DFT results

## In7GaSe8, neutral In vacancy (site 3 of 3) in a sheet, 32-atom cell, from the pure elements
r2SCAN+D3(BJ) results
remark: doubtful: it includes the strain energy of another functional's geometry
ΔE$_{f}$: 2.76 eV

## tetragonal MgTiRh$_{4}$Zn$_{2}$ (space group P4/mmm, No. 123), cadmium dopant on a zinc site (site 1 of 2), substitution level 1/8
vdW-DF2 results
remark: doubtful: it includes the strain energy of another functional's geometry
energy of substitution: 1.10 eV

## tetragonal CaNi$_{2}$SiAs (space group I4mm, No. 107)
PET-OMat-S (machine-learned potential) results
bulk modulus B$_{0}$: 98 GPa

## tetragonal ordered ScSe$_{0.8}$S$_{0.2}$ (space group I4/m, No. 87), (110) slab, 12.0 Å thick film
r²SCAN results
work function φ: 2.95 eV